| compound | symmetry | case | method | result |
|---|---|---|---|---|
| BeTe | Pnma, orthorhombic | hydrogen in an interstitial position (H_i) | the study of a defect (r2SCAN, against HSE06's band edges) | defect formation energy at mid-gap under the most favorable growth conditions 1.00 eV |
| chrysoberyl (Al2BeO4) | - | neon in an interstitial position (Ne_i) | the study of a defect (r2SCAN, against HSE06's band edges) | defect formation energy at mid-gap under the most favorable growth conditions 5.12 eV; interstitial E_f at E_F = E_g/2 (elemental chemical potential) 5.12 eV |